First-principles data

Compound; Symmetry; Functional; Result; observed
C3N4; R3m; r2SCAN+rVV10; "calculated density 2.23 g cm⁻³; energy of cohesion 5.78 eV per atom"; C3N4 (cubic (c-C3N4), primitive): density 2.62 g/cm³ (X-ray density, recovered to ambient, X-ray diffraction)
LiMg6CrO8; P4/mmm; r2SCAN+U; "calculated density 3.81 g cm⁻³; energy above the lowest-energy combination of other phases 38 meV per atom"; -